Relaxed structures from a DFT study of S on O's site near the interface of amorphous HfO2 on monolayer WS2

They can include metastable forms and reference structures, such as a clean host or a free molecule. Learned potentials proposed many of the starting structures, and made any amorphous part.

A periodic cell (H8Hf46O95S33W16, charge +1, net moment 1 μB), relaxed in r2SCAN+rVV10:
198
Lattice="12.6808 0 0 0 10.9819 0 0 0 19.6542" pbc="T T T"
S 3.201 1.276 1.39
S 1.603 4.001 1.437
S 4.818 3.998 1.418
S 3.208 6.743 1.406
S 0.032 6.767 1.423
S 1.614 9.505 1.401
S 4.788 9.492 1.445
S 6.421 1.242 1.467
S 0.016 1.273 1.455
S 9.616 1.313 1.462
S 8.001 4.014 1.488
S 11.135 4.015 1.467
S 6.429 6.766 1.458
S 9.562 6.77 1.464
S 7.953 9.542 1.505
S 11.123 9.541 1.452
W 4.737 0.333 2.986
W 1.626 0.359 2.97
W 8.084 0.411 3.038
W 0.044 3.1 3.027
W 3.214 3.093 2.978
W 6.385 3.103 3.007
W 1.627 5.842 2.978
W 4.811 5.84 2.976
W 7.984 5.85 3.037
W 11.154 5.859 3.015
W 0.044 8.595 2.985
W 3.2 8.582 2.974
W 6.338 8.572 3.02
W 9.562 8.595 3.018
W 11.138 0.373 3.053
W 9.576 3.101 3.064
S 6.375 1.24 4.516
S 3.166 1.269 4.54
S 4.789 4.019 4.547
S 3.218 6.751 4.527
S 1.627 9.504 4.54
S 0.08 1.266 4.586
S 1.652 4.026 4.562
S 7.954 4.022 4.605
S 11.168 4.049 4.598
S 0.075 6.768 4.555
S 6.368 6.752 4.57
S 9.569 6.771 4.593
S 4.757 9.496 4.564
S 7.95 9.501 4.56
S 11.157 9.491 4.557
S 9.589 1.301 4.676
H 10.74 8.086 6.604
S 5.276 1.298 6.749
H 8.172 10.041 6.721
H 8.326 3.534 7.168
O 11.147 10.74 7.208
O 11.265 2.535 7.326
O 11.438 7.924 7.251
H 5.604 5.59 7.361
O 8.365 10.676 7.428
Hf 9.89 1.192 7.455
O 6.225 6.317 7.532
O 2.753 6.602 7.619
O 1.242 9.968 7.93
O 8.26 2.983 7.969
O 4.611 4.088 7.953
O 0.611 4.922 8.008
O 1.889 2.744 8.15
O 3.64 9.939 8.054
O 4.357 1.388 8.333
Hf 2.773 4.732 8.252
Hf 2.278 0.695 8.421
Hf 11.917 6.265 8.372
O 10.579 4.855 8.49
Hf 12.022 9.601 8.513
Hf 2.59 8.275 8.618
O 6.855 8.948 8.629
Hf 5.497 10.435 8.571
Hf 6.025 2.865 8.686
Hf 12.526 3.087 8.711
O 0.555 7.767 9.024
O 6.815 0.87 9.311
O 0.255 1.129 9.285
Hf 6.535 6.956 9.321
O 9.776 0.711 9.404
O 8.566 6.426 9.448
O 4.514 7.661 9.484
O 10.117 8.858 9.516
Hf 8.479 10.005 9.479
O 6.82 4.589 9.637
Hf 8.985 4.409 9.701
O 2.974 5.202 10.202
O 2.499 0.371 10.32
O 10.697 3.155 10.434
O 11.645 6.465 10.398
O 12.542 9.796 10.507
O 5.11 10.499 10.547
O 5.313 2.648 10.558
O 0.457 3.732 10.577
O 2.406 8.284 10.722
O 8.05 2.841 10.94
O 7.862 8.513 10.917
Hf 9.595 7.321 11.022
O 5.841 6.258 11.24
Hf 0.249 7.949 11.212
O 8.179 0.008 11.305
Hf 0.538 0.625 11.277
Hf 9.644 1.616 11.27
Hf 3.923 6.865 11.292
Hf 6.271 1.025 11.406
O 9.708 5.287 11.45
Hf 6.193 4.203 11.664
Hf 11.663 4.671 11.75
Hf 2.184 4.022 11.761
Hf 3.447 10.211 11.77
O 0.895 5.614 12.073
O 11.058 8.21 12.139
O 11.423 0.873 12.196
O 1.436 2.184 12.379
O 4.254 4.308 12.417
O 4.549 8.589 12.407
O 1.553 10.361 12.529
O 4.233 0.73 12.732
Hf 7.685 9.342 12.797
O 6.324 2.475 13.014
O 8.72 7.419 13.046
O 7.596 4.749 13.075
O 0.915 7.99 13.068
O 3.136 6.582 13.237
O 6.554 10.893 13.206
O 9.203 1.777 13.259
O 11.782 3.597 13.419
O 9.401 9.881 13.492
O 11.599 6.186 13.737
O 2.113 4.163 13.802
Hf 10.565 0.453 14.143
Hf 1.16 6.191 14.117
Hf 10.48 8 14.121
Hf 0.767 2.605 14.31
Hf 7.952 3.08 14.295
O 5.42 6.032 14.294
Hf 4.442 7.843 14.326
Hf 5.314 0.978 14.444
Hf 7.468 6.345 14.444
O 6.595 8.371 14.386
Hf 1.016 9.541 14.426
O 11.664 9.692 14.524
Hf 4.024 4.587 14.56
O 1.189 0.592 14.785
O 2.951 9.141 14.868
O 4.119 2.534 15.116
O 9.407 6.227 15.199
Hf 10.965 4.841 15.28
O 11.856 1.775 15.399
O 0.329 4.629 15.449
O 0.678 7.642 15.44
O 6.902 1.851 15.521
O 9.609 3.306 15.472
O 7.222 4.581 15.542
O 2.792 5.902 15.594
O 5.089 10.375 15.614
O 9.576 0.595 15.809
O 9.382 8.754 15.874
O 1.656 2.655 16.219
O 4.653 7.896 16.363
O 11.38 6.568 16.533
O 7.261 7.003 16.505
O 4.676 4.518 16.629
Hf 6.466 8.955 16.6
O 1.033 9.72 16.713
Hf 0.684 0.755 16.828
Hf 3.295 9.56 16.883
Hf 10.615 2.131 17.084
Hf 3.631 2.513 17.137
O 7.479 10.589 17.105
O 11.199 4.12 17.247
Hf 9.559 7.17 17.17
Hf 0.208 7.795 17.346
O 2.74 0.579 17.36
Hf 0.61 4.048 17.415
Hf 6.599 5.123 17.356
Hf 9.645 10.237 17.358
O 11.449 0.174 17.459
Hf 7.127 1.603 17.504
Hf 3.173 6.04 17.56
O 2.466 7.973 17.84
O 5.189 1.584 17.912
O 1.015 5.989 17.959
O 10.995 8.53 17.973
O 12.61 2.257 18.084
O 7.187 3.475 18.147
O 2.652 4.047 18.123
O 5.068 9.563 18.122
O 9.112 1.326 18.183
O 8.553 5.681 18.231
O 8.351 8.596 18.255
O 5.064 6.145 18.508
H 5.229 10.449 18.487
H 8.938 4.92 18.682
H 5.268 6.828 19.159
H 8.212 8.595 19.213

A periodic cell (H8Hf46O95S33W16, charge +2), relaxed in HSE06+D3(BJ):
198
Lattice="12.6808 0 0 0 10.9819 0 0 0 19.6542" pbc="T T T"
S 11.037 7.123 1.446
S 12.646 9.897 1.427
S 1.544 1.66 1.472
S 4.705 1.671 1.481
S 7.854 1.66 1.47
S 11.043 1.664 1.465
S 3.13 4.417 1.495
S 6.285 4.398 1.498
S 9.459 4.378 1.488
S 12.629 4.392 1.463
S 1.538 7.148 1.461
S 7.853 7.138 1.477
S 4.7 7.172 1.513
S 3.138 9.9 1.467
S 6.283 9.906 1.498
S 9.457 9.902 1.455
W 3.13 0.743 3.022
W 6.285 0.748 3.04
W 9.45 0.742 2.999
W 12.621 0.725 3.002
W 1.536 3.501 3.022
W 4.702 3.491 3.046
W 7.871 3.482 3.034
W 11.048 3.483 3.034
W 3.116 6.247 3.036
W 6.284 6.234 3.047
W 9.447 6.224 3.011
W 12.631 6.228 3.004
W 1.537 8.983 3.001
W 4.704 8.991 3.048
W 7.872 8.974 3.018
W 11.062 8.972 2.975
S 1.522 1.652 4.524
S 11.033 7.146 4.524
S 9.485 9.875 4.523
S 12.637 9.877 4.535
S 11.026 1.631 4.559
S 4.699 1.659 4.589
S 7.88 1.652 4.578
S 3.114 4.425 4.584
S 6.291 4.401 4.592
S 9.46 4.404 4.581
S 12.632 4.411 4.576
S 1.521 7.16 4.565
S 4.7 7.156 4.598
S 7.881 7.151 4.577
S 3.104 9.899 4.577
S 6.3 9.896 4.595
H 11.433 7.991 6.645
H 8.689 9.895 6.777
S 2.118 2.249 6.886
H 8.725 3.421 7.118
H 6.178 5.426 7.232
O 11.526 10.561 7.233
O 12.153 7.852 7.264
O 6.787 6.152 7.418
O 8.598 10.595 7.432
Hf 10.295 1.04 7.466
O 11.535 2.477 7.501
O 3.228 6.477 7.543
O 8.614 2.805 7.856
O 5.099 3.91 7.857
O 1.901 9.801 7.915
O 5.109 1.112 8.038
O 4.333 9.681 8.037
O 1.137 4.696 8.126
Hf 3.311 4.653 8.248
Hf 3.13 0.426 8.318
O 11.005 4.92 8.431
Hf 12.502 6.143 8.396
Hf 12.664 9.578 8.53
Hf 6.159 10.342 8.547
O 2.603 2.589 8.594
Hf 3.166 8.094 8.632
Hf 6.458 2.681 8.662
O 7.425 8.745 8.71
Hf 0.289 2.838 8.795
O 1.135 7.655 9.072
Hf 7.03 6.743 9.249
O 7.364 0.804 9.312
O 0.63 0.893 9.284
O 10.244 0.579 9.387
O 9.034 6.309 9.526
O 5.024 7.367 9.454
O 10.697 8.708 9.514
Hf 9.061 9.812 9.53
O 7.324 4.429 9.587
Hf 9.509 4.313 9.671
O 3.502 5.069 10.194
O 3.044 0.199 10.273
O 11.239 3.04 10.348
O 12.227 6.314 10.415
O 5.832 2.516 10.54
O 0.431 9.652 10.538
O 5.69 10.339 10.482
O 0.976 3.503 10.639
O 3.004 8.133 10.74
O 8.617 2.757 10.953
Hf 10.164 7.174 11.046
O 8.505 8.427 10.994
O 6.416 6.113 11.227
Hf 0.821 7.808 11.221
Hf 1.109 0.493 11.259
Hf 10.184 1.504 11.261
Hf 4.495 6.677 11.331
O 8.73 10.884 11.305
Hf 6.8 0.887 11.417
O 10.269 5.136 11.425
Hf 6.766 4.073 11.642
Hf 2.738 3.854 11.75
Hf 4.002 10.049 11.719
Hf 12.229 4.53 11.76
O 1.466 5.451 12.071
O 11.632 8.061 12.148
O 11.978 0.762 12.172
O 2.033 2.017 12.4
O 4.813 4.237 12.384
O 5.113 8.44 12.391
O 2.144 10.223 12.523
O 4.856 0.562 12.669
Hf 8.284 9.23 12.843
O 6.872 2.353 12.996
O 8.138 4.627 13.085
O 9.307 7.292 13.08
O 1.494 7.843 13.073
O 7.141 10.779 13.217
O 9.772 1.658 13.25
O 3.714 6.45 13.293
O 12.353 3.453 13.419
O 10 9.76 13.511
O 12.168 6.042 13.744
O 2.69 4.018 13.786
Hf 11.146 0.343 14.142
Hf 1.725 6.046 14.117
Hf 11.072 7.881 14.127
Hf 1.345 2.465 14.312
Hf 8.518 2.958 14.287
O 5.99 5.925 14.313
Hf 5.029 7.744 14.324
Hf 5.879 0.847 14.432
O 7.174 8.253 14.403
Hf 1.6 9.403 14.419
Hf 8.043 6.22 14.462
O 12.253 9.579 14.509
Hf 4.59 4.481 14.55
O 1.759 0.449 14.796
O 3.53 9.016 14.884
O 4.699 2.414 15.108
O 9.987 6.106 15.222
Hf 11.534 4.706 15.286
O 12.435 1.641 15.406
O 0.895 4.475 15.441
O 1.244 7.508 15.437
O 7.467 1.72 15.503
O 10.175 3.175 15.461
O 7.804 4.46 15.552
O 3.328 5.718 15.616
O 5.666 10.253 15.625
O 10.163 0.469 15.823
O 9.988 8.632 15.896
O 2.231 2.507 16.219
O 5.217 7.775 16.367
O 7.824 6.888 16.518
O 5.25 4.397 16.639
O 11.963 6.416 16.559
Hf 7.021 8.839 16.612
O 1.625 9.576 16.732
Hf 1.267 0.613 16.831
Hf 3.856 9.408 16.901
Hf 11.197 1.985 17.089
Hf 4.212 2.369 17.127
O 8.053 10.457 17.125
O 11.772 3.968 17.245
Hf 10.151 7.051 17.175
Hf 0.793 7.643 17.347
O 3.323 0.445 17.377
Hf 1.177 3.9 17.404
Hf 7.182 5 17.364
Hf 10.227 10.111 17.383
O 12.031 0.039 17.47
Hf 7.727 1.484 17.487
Hf 3.743 5.871 17.555
O 5.796 1.481 17.917
O 3.041 7.809 17.861
O 1.592 5.83 17.978
O 11.595 8.391 17.994
O 0.507 2.114 18.089
O 7.811 3.358 18.142
O 3.221 3.883 18.122
O 9.701 1.176 18.212
O 5.621 9.419 18.155
O 9.118 5.605 18.272
O 8.948 8.48 18.289
O 5.642 6.009 18.538
H 5.79 10.305 18.501
H 9.498 4.828 18.689
H 5.795 6.772 19.101
H 8.806 8.305 19.221

A periodic cell (H8Hf46O95S33W16, charge +1, net moment 1 μB), relaxed in HSE06+D3(BJ):
198
Lattice="12.6808 0 0 0 10.9819 0 0 0 19.6542" pbc="T T T"
S 11.068 7.095 1.435
S 9.488 9.88 1.438
S 12.675 9.878 1.425
S 1.567 1.637 1.477
S 4.722 1.645 1.471
S 7.887 1.637 1.451
S 11.079 1.637 1.466
S 3.149 4.388 1.49
S 6.308 4.375 1.483
S 9.492 4.351 1.477
S 12.66 4.364 1.466
S 1.562 7.121 1.456
S 7.878 7.106 1.462
S 4.721 7.15 1.504
S 3.159 9.881 1.464
S 6.306 9.877 1.476
W 3.154 0.721 3.026
W 6.317 0.722 3.013
W 9.476 0.718 2.99
W 12.65 0.701 3.01
W 1.563 3.473 3.032
W 4.731 3.467 3.035
W 7.896 3.458 3.017
W 11.076 3.458 3.031
W 3.143 6.224 3.028
W 6.308 6.209 3.033
W 9.475 6.198 2.998
W 12.657 6.201 3.003
W 7.897 8.947 2.995
W 11.087 8.944 2.962
W 1.564 8.956 2.996
W 4.729 8.968 3.037
S 1.56 1.632 4.549
S 11.055 7.125 4.516
S 9.504 9.843 4.5
S 12.657 9.839 4.53
S 4.749 1.627 4.569
S 7.901 1.627 4.561
S 11.044 1.607 4.562
S 3.149 4.409 4.575
S 6.32 4.379 4.581
S 9.481 4.38 4.569
S 12.653 4.389 4.576
S 1.549 7.134 4.564
S 4.729 7.134 4.588
S 7.905 7.128 4.561
S 3.132 9.87 4.574
S 6.332 9.873 4.573
H 8.968 10.031 6.706
S 2.625 2.212 6.75
H 11.256 7.402 6.867
H 8.922 3.354 7.187
O 11.777 10.6 7.26
O 11.958 2.508 7.443
H 6.236 5.362 7.427
O 12.073 7.472 7.368
O 9.037 10.71 7.379
Hf 10.602 1.137 7.575
O 6.665 6.221 7.552
O 3.526 6.547 7.619
O 1.432 4.743 7.716
O 5.24 3.81 7.827
O 8.858 2.738 7.929
O 4.202 9.704 7.917
O 1.819 9.699 7.99
O 5.053 1 8.323
Hf 3.489 4.668 8.257
Hf 3.014 0.361 8.427
O 10.92 4.931 8.404
Hf 12.538 9.247 8.418
Hf 0.84 2.889 8.544
O 7.471 8.896 8.535
Hf 12.652 5.828 8.621
Hf 6.488 2.522 8.698
Hf 3.151 8.112 8.676
Hf 5.895 10.126 8.909
O 1.179 7.487 9.112
O 7.397 0.597 9.287
O 1.048 1.047 9.272
Hf 7.108 6.953 9.277
O 10.618 8.771 9.427
Hf 9.012 9.979 9.443
O 10.38 0.654 9.463
O 2.842 3.097 9.533
O 9.012 6.353 9.483
O 7.394 4.301 9.592
O 5.197 7.966 9.597
Hf 9.518 4.33 9.67
O 0.466 4.228 9.993
O 3.594 5.444 10.159
O 3.093 0.072 10.384
O 0.331 9.677 10.364
O 12.105 6.501 10.518
O 5.858 2.461 10.561
O 11.031 3.127 10.642
O 2.97 8.187 10.798
O 5.697 10.478 10.834
O 8.371 8.475 10.895
Hf 10.121 7.283 10.987
O 8.469 2.572 11.059
O 6.405 6.128 11.103
Hf 1.085 0.444 11.222
Hf 0.775 7.925 11.223
Hf 4.524 6.852 11.33
O 8.793 10.858 11.345
Hf 10.222 1.495 11.367
O 10.161 5.277 11.427
Hf 7.018 0.992 11.468
Hf 2.852 3.902 11.475
Hf 6.759 4.082 11.596
Hf 12.092 4.632 11.743
Hf 3.963 10.075 11.934
O 1.441 5.311 12.022
O 1.716 2.221 12.1
O 11.968 0.693 12.227
O 11.544 8.221 12.168
O 4.789 4.195 12.288
O 5.153 8.485 12.507
O 1.96 10.138 12.497
Hf 8.186 9.224 12.809
O 9.201 7.327 13.03
O 4.454 0.527 13.105
O 6.769 2.363 13.076
O 8.111 4.603 13.072
O 1.423 7.791 13.068
O 3.678 6.462 13.177
O 7.052 10.802 13.212
O 9.735 1.623 13.338
O 12.226 3.486 13.416
O 9.874 9.76 13.573
O 2.725 3.922 13.698
O 12.093 6.055 13.655
Hf 1.727 5.987 14.023
Hf 10.976 7.879 14.101
Hf 11.108 0.29 14.184
Hf 1.257 2.512 14.178
O 5.952 5.872 14.215
Hf 8.466 2.95 14.323
Hf 7.986 6.213 14.435
Hf 4.958 7.659 14.365
O 7.11 8.239 14.424
Hf 1.53 9.362 14.421
Hf 5.83 0.818 14.491
Hf 4.572 4.389 14.476
O 12.179 9.515 14.579
O 1.631 0.458 14.688
O 3.497 9.028 14.842
O 4.722 2.427 15.169
Hf 11.494 4.707 15.215
O 9.93 6.108 15.17
O 0.875 4.479 15.344
O 12.377 1.683 15.387
O 1.293 7.452 15.404
O 10.117 3.203 15.494
O 7.745 4.464 15.546
O 3.367 5.737 15.498
O 7.458 1.716 15.568
O 5.641 10.228 15.712
O 10.122 0.467 15.857
O 9.881 8.638 15.919
O 2.194 2.51 16.132
O 11.922 6.465 16.445
O 5.167 7.728 16.385
O 7.774 6.868 16.511
O 5.217 4.433 16.625
Hf 7.001 8.827 16.625
Hf 1.217 0.642 16.744
O 1.586 9.59 16.661
Hf 3.828 9.427 16.87
Hf 11.161 2.01 17.078
Hf 4.168 2.375 17.13
Hf 10.114 7.046 17.146
O 11.767 4.005 17.192
O 8.012 10.445 17.202
O 3.275 0.453 17.326
Hf 1.161 3.902 17.32
Hf 0.768 7.645 17.278
O 12.008 0.051 17.449
Hf 7.133 5 17.362
Hf 10.197 10.111 17.406
Hf 7.688 1.483 17.538
Hf 3.731 5.901 17.471
O 2.995 7.83 17.824
O 5.744 1.504 17.945
O 1.566 5.839 17.881
O 0.488 2.134 18.041
O 11.561 8.381 17.967
O 3.178 3.911 18.071
O 9.684 1.194 18.232
O 7.771 3.368 18.163
O 5.576 9.343 18.18
O 9.095 5.599 18.255
O 8.92 8.446 18.303
O 5.588 6.011 18.54
H 5.77 10.2 18.576
H 9.469 4.814 18.662
H 5.73 6.81 19.054
H 8.771 8.23 19.225

A periodic cell (H8Hf46O95S33W16), relaxed in HSE06+D3(BJ):
198
Lattice="12.6808 0 0 0 10.9819 0 0 0 19.6542" pbc="T T T"
S 1.237 1.487 1.445
S 4.401 1.496 1.44
S 7.585 1.497 1.447
S 1.231 6.979 1.427
S 10.747 6.96 1.441
S 2.833 9.738 1.433
S 12.34 9.732 1.416
S 10.751 1.505 1.48
S 2.813 4.228 1.457
S 5.993 4.228 1.456
S 9.175 4.221 1.481
S 12.331 4.222 1.459
S 4.404 6.996 1.457
S 7.578 6.974 1.45
S 5.995 9.731 1.461
S 9.165 9.75 1.463
W 2.82 0.578 2.997
W 5.996 0.578 2.988
W 9.158 0.584 3.011
W 12.337 0.56 2.991
W 1.236 3.312 3.011
W 4.405 3.321 3.002
W 7.574 3.319 3.009
W 10.757 3.325 3.037
W 2.819 6.074 2.981
W 5.989 6.066 3
W 9.159 6.063 3.005
W 12.341 6.062 2.995
W 1.243 8.811 2.971
W 4.407 8.82 3
W 7.572 8.805 2.995
W 10.766 8.803 2.972
S 1.221 1.468 4.537
S 4.419 1.482 4.534
S 2.824 4.262 4.537
S 1.249 6.988 4.536
S 4.401 6.985 4.545
S 10.75 6.983 4.532
S 2.815 9.726 4.543
S 9.173 9.7 4.511
S 12.349 9.702 4.518
S 7.563 1.489 4.559
S 10.748 1.472 4.571
S 5.984 4.24 4.555
S 9.154 4.241 4.572
S 12.351 4.248 4.57
S 7.571 6.984 4.551
S 5.994 9.731 4.554
H 9.002 10.059 6.703
S 2.758 2.358 6.87
H 11.322 7.469 6.874
H 8.957 3.387 7.18
O 11.888 10.666 7.258
O 12.005 2.566 7.435
O 12.154 7.54 7.35
O 9.138 10.724 7.38
H 6.315 5.392 7.471
Hf 10.681 1.172 7.555
O 6.775 6.243 7.56
O 1.502 4.822 7.721
O 3.623 6.54 7.68
O 8.901 2.771 7.923
O 5.386 3.874 7.891
O 4.31 9.754 7.897
O 1.924 9.763 7.977
O 5.201 1.035 8.327
Hf 3.573 4.623 8.284
Hf 3.132 0.451 8.398
O 10.99 4.996 8.383
Hf 12.654 9.308 8.407
Hf 0.927 2.932 8.491
O 7.579 8.92 8.54
Hf 0.055 5.882 8.618
Hf 6.615 2.559 8.706
Hf 3.248 8.158 8.651
Hf 5.998 10.153 8.909
O 1.266 7.554 9.102
O 7.516 0.612 9.308
O 1.138 1.109 9.268
Hf 7.212 6.972 9.286
O 10.728 8.816 9.44
Hf 9.112 10.014 9.447
O 10.464 0.699 9.456
O 9.123 6.415 9.492
O 7.514 4.372 9.62
O 5.308 8.02 9.589
O 2.91 3.178 9.664
Hf 9.627 4.387 9.671
O 0.512 4.286 9.958
O 3.727 5.479 10.211
O 3.196 0.156 10.379
O 0.432 9.747 10.358
O 12.218 6.561 10.534
O 5.979 2.501 10.571
O 11.119 3.172 10.649
O 3.069 8.258 10.769
O 5.794 10.519 10.835
O 8.476 8.518 10.909
Hf 10.235 7.337 10.991
O 8.569 2.605 11.06
O 6.5 6.174 11.126
Hf 1.201 0.522 11.206
Hf 0.879 8.002 11.213
Hf 4.624 6.928 11.307
Hf 10.325 1.533 11.359
O 10.271 5.33 11.425
O 8.905 10.892 11.361
Hf 7.127 1.022 11.468
Hf 3 3.96 11.524
Hf 6.875 4.119 11.61
Hf 12.205 4.673 11.726
Hf 4.056 10.144 11.923
O 1.537 5.328 12.038
O 1.821 2.266 12.143
O 12.073 0.743 12.223
O 11.654 8.281 12.178
O 4.933 4.179 12.355
O 5.224 8.546 12.525
O 2.054 10.186 12.487
Hf 8.297 9.266 12.815
O 9.313 7.37 13.042
O 4.551 0.585 13.109
O 6.898 2.386 13.09
O 8.229 4.64 13.084
O 1.546 7.834 13.056
O 3.787 6.48 13.151
O 7.147 10.83 13.213
O 9.843 1.668 13.337
O 12.326 3.541 13.427
O 9.981 9.805 13.584
O 2.834 3.972 13.747
O 12.204 6.112 13.67
Hf 1.832 6.032 14.019
Hf 11.087 7.922 14.105
Hf 11.219 0.337 14.171
Hf 1.359 2.561 14.183
O 6.064 5.915 14.228
Hf 8.575 2.984 14.331
Hf 8.093 6.255 14.441
Hf 5.041 7.683 14.362
O 7.209 8.278 14.426
Hf 1.634 9.409 14.412
Hf 5.936 0.864 14.487
Hf 4.687 4.428 14.493
O 12.287 9.563 14.583
O 1.739 0.5 14.694
O 3.592 9.064 14.851
O 4.832 2.466 15.19
Hf 11.603 4.75 15.214
O 10.036 6.144 15.18
O 12.482 1.722 15.389
O 0.983 4.531 15.357
O 1.383 7.501 15.398
O 10.226 3.242 15.501
O 3.496 5.828 15.492
O 7.562 1.756 15.583
O 7.851 4.503 15.553
O 5.739 10.277 15.707
O 10.231 0.506 15.847
O 9.991 8.671 15.917
O 2.297 2.55 16.145
O 5.27 7.775 16.386
O 12.029 6.499 16.459
O 7.881 6.91 16.515
O 5.324 4.483 16.634
Hf 7.096 8.868 16.609
Hf 1.317 0.683 16.746
O 1.685 9.634 16.663
Hf 3.927 9.473 16.867
Hf 11.262 2.053 17.073
Hf 4.267 2.412 17.143
O 11.871 4.045 17.193
Hf 10.222 7.08 17.152
O 8.115 10.48 17.196
O 3.372 0.494 17.334
Hf 1.266 3.946 17.324
Hf 0.873 7.689 17.277
Hf 7.238 5.042 17.366
Hf 10.3 10.149 17.387
O 12.108 0.094 17.453
Hf 3.842 5.957 17.474
Hf 7.779 1.517 17.551
O 3.096 7.88 17.825
O 1.68 5.884 17.875
O 5.835 1.532 17.963
O 0.587 2.178 18.04
O 11.667 8.422 17.965
O 3.289 3.963 18.067
O 9.777 1.237 18.22
O 7.854 3.403 18.172
O 5.679 9.403 18.163
O 9.204 5.624 18.253
O 9.036 8.481 18.3
O 5.703 6.068 18.539
H 5.864 10.27 18.541
H 9.574 4.839 18.662
H 5.867 6.851 19.069
H 8.92 8.33 19.238
